Task: estimate the DFT (r2SCAN) result for RbNaCoH5 in Pmmm.
Answer: V/N 12.8 Å3/atom

Q: What does r²SCAN+rVV10 give for BaCu2As2 in I4/mmm?
A: The V/N is 20.4 Å3/atom.